First-principles data

compound & system & functional & remark & share of the CBM partial charge density in layer 1 from the bottom [%] & share of the CBM partial charge density in layer 2 from the bottom [%] & share of the CBM partial charge density in layer 3 from the bottom [%] & share of the CBM partial charge density in layer 4 from the bottom [%] \\
\hline
a 4-layer stack of GaSe in AbbA CaaC AccA CaaC stacking & sites lettered from the bottom, anions in capitals & r2SCAN+rVV10 & not checked against measurements & 18 & 31 & 31 & 20 \\
4-layer GaS slab in the AbbA/CaaC/AbbA/BccB stacking order & stacking sequence read from the bottom up, capital letters denote anions & r2SCAN+rVV10 & not checked against measurements & 8 & 39 & 37 & 15 \\